transition-state theory on rev-vdW-DF2 with r²SCAN+rVV10's prefactor predicts that an isolated Ag atom on TiN(111) capped with a complete layer of O on the lattice sites of the next N layer (remark: the same calculation in r2SCAN+rVV10 missed its lab check on barriers; an idealized termination; only a scale, as the barrier is under 3 kT) has a hopping rate per path in the easiest direction at 25 °C of 1.5e+11 s⁻¹, a hopping rate per path in the easiest direction at 100 °C of 2.3e+11 s⁻¹, a hopping rate per path in the easiest direction at 250 °C of 3.6e+11 s⁻¹ and a hopping rate per path in the easiest direction at 400 °C of 4.6e+11 s⁻¹.
transition-state theory on PBEsol with r²SCAN+rVV10's prefactor predicts that a single adatom of Cu on Mo(110) with one quarter of its top-layer sites taken by Zr (remark: not checked against measurements; the added element's arrangement is assumed) has a hopping rate per path in the easiest direction at 25 °C of 8.4 s⁻¹, a hopping rate per path in the easiest direction at 100 °C of 1800 s⁻¹, a hopping rate per path in the easiest direction at 250 °C of 780000 s⁻¹ and a hopping rate per path in the easiest direction at 400 °C of 2.3e+07 s⁻¹.
transition-state theory on r²SCAN+rVV10 gives a single adatom of Ru on Cu(111) with one quarter of its top-layer sites taken by Ni (remark: not checked against measurements; the added element's arrangement is assumed) a hopping rate per path in the easiest direction at 25 °C of 350 s⁻¹, a hopping rate per path in the easiest direction at 100 °C of 32000 s⁻¹, a hopping rate per path in the easiest direction at 250 °C of 5.5e+06 s⁻¹ and a hopping rate per path in the easiest direction at 400 °C of 9.4e+07 s⁻¹.
transition-state theory on r²SCAN+rVV10 with PBEsol's prefactor predicts that a single Ru adatom on the W(211) surface (remark: this method missed its lab check on barriers; the program warned about an electronic state; the slab's magnetism may be an artefact) has a hopping rate per path in the easiest direction at 25 °C of 2.9 s⁻¹, a hopping rate per path in the easiest direction at 100 °C of 740 s⁻¹, a hopping rate per path in the easiest direction at 250 °C of 400000 s⁻¹ and a hopping rate per path in the easiest direction at 400 °C of 1.3e+07 s⁻¹.
transition-state theory on r²SCAN+rVV10 predicts that a single Ru adatom on Ru(0001) with Au in a quarter of its top layer (remark: not checked against measurements; the slab's magnetism may be an artefact; the added element's arrangement is assumed) has a hopping rate per path in the easiest direction at 25 °C of 1.8e-11 s⁻¹, a hopping rate per path in the easiest direction at 100 °C of 9.5e-07 s⁻¹, a hopping rate per path in the easiest direction at 250 °C of 0.23 s⁻¹ and a hopping rate per path in the easiest direction at 400 °C of 220 s⁻¹.
transition-state theory on r²SCAN+rVV10 with RPBE's prefactor gives a single Cu adatom on Co(0001) with In in a quarter of its top layer (remark: not checked against measurements; the added element's arrangement is assumed) a hopping rate per path in the easiest direction at 25 °C of 2400 s⁻¹, a hopping rate per path in the easiest direction at 100 °C of 150000 s⁻¹, a hopping rate per path in the easiest direction at 250 °C of 1.8e+07 s⁻¹ and a hopping rate per path in the easiest direction at 400 °C of 2.4e+08 s⁻¹.
transition-state theory on r²SCAN+rVV10 gives an isolated Mo adatom on the bare TaC(100) surface (remark: this method missed its lab check on barriers) a hopping rate per path in the easiest direction at 25 °C of 2.1e+07 s⁻¹, a hopping rate per path in the easiest direction at 100 °C of 1.9e+08 s⁻¹, a hopping rate per path in the easiest direction at 250 °C of 2.5e+09 s⁻¹ and a hopping rate per path in the easiest direction at 400 °C of 1e+10 s⁻¹.
transition-state theory on r²SCAN+rVV10 with RPBE's prefactor gives a single Zr adatom on Ni(111) (remark: this method missed its lab check on barriers) a hopping rate per path in the easiest direction at 25 °C of 2.1e+10 s⁻¹ and a hopping rate per path in the easiest direction at 100 °C of 5.4e+10 s⁻¹.
transition-state theory on RPBE with PBEsol's prefactor predicts that a single Mo adatom on a single pseudomorphic layer of Co on Rh(111) (remark: not checked against measurements; the adatom is metastable, as it's lower once it enters or rearranges the surface; it's partly embedded in the top layer; the added element's arrangement is assumed) has a hopping rate per path in the easiest direction at 25 °C of 2300 s⁻¹, a hopping rate per path in the easiest direction at 100 °C of 160000 s⁻¹, a hopping rate per path in the easiest direction at 250 °C of 2e+07 s⁻¹ and a hopping rate per path in the easiest direction at 400 °C of 2.9e+08 s⁻¹.
transition-state theory on r²SCAN+rVV10 gives a single Ag adatom on monolayer WSe2 (remark: this method missed its lab check on barriers; only a scale, as the barrier is under 3 kT) a hopping rate per path in the easiest direction at 25 °C of 7.5e+10 s⁻¹, a hopping rate per path in the easiest direction at 100 °C of 1.2e+11 s⁻¹, a hopping rate per path in the easiest direction at 250 °C of 2.2e+11 s⁻¹ and a hopping rate per path in the easiest direction at 400 °C of 3e+11 s⁻¹.
transition-state theory on PBEsol with r²SCAN+rVV10's prefactor predicts that a single F adatom on the Ir(111) surface (remark: the same calculation in r2SCAN+rVV10 missed its lab check on barriers) has a hopping rate per path in the easiest direction at 25 °C of 8.5e+07 s⁻¹, a hopping rate per path in the easiest direction at 100 °C of 7.2e+08 s⁻¹, a hopping rate per path in the easiest direction at 250 °C of 8.4e+09 s⁻¹ and a hopping rate per path in the easiest direction at 400 °C of 3.3e+10 s⁻¹.
transition-state theory on r²SCAN+rVV10 with PBEsol's prefactor predicts that a single Pt adatom on a pseudomorphic Ag monolayer on Pt(111) (remark: not checked against measurements; the slab's magnetism may be an artefact; the added element's arrangement is assumed) has a hopping rate per path in the easiest direction at 25 °C of 6.4e+10 s⁻¹.